Computed values

Crystal & Space group & System & Method & Remark & Top optical phonon [cm-1] & experiment \\
\hline
Au2InSn3 & P-4m2, No. 115 & - & MACE-MPA-0 (machine-learned potential) & without LO-TO splitting & 132 & - \\
3R-GaSe & - & ε_[11-20] = +1.6%, uniaxial & DFT-LDA & without LO-TO splitting & 307 & unstrained GaSe (γ, R3m): highest zone-centre phonon = 307.4 cm⁻¹ (single crystal, 298 K, A1 mode, Raman scattering) \\